Calculated properties

a mean-field microkinetic model on optB88-vdW//rev-vdW-DF2 (worse than guessing on published processes) run on thermal ALD of rhodium on Rh(211) from (1,5-cyclooctadiene)(cyclopentadienyl)rhodium and HCOOH, doses: 10 Pa for 2 s then 100 Pa for 10 s, with 5 s purges, cod: 1,5-cyclooctadiene (remark: this model missed its lab check; every site acts as a step edge in the model; the precursor already loosens a ligand as it lands; the model has no sink for the precursor's carbon, so any that stays limits growth; no growth of Rh, with solid C favoured; that may be false, as this functional puts deposition too far uphill) finished: net GPC (Rh, 100 °C) = 0.00 atoms/nm², net GPC (Rh, 200 °C) = 0.00 atoms/nm²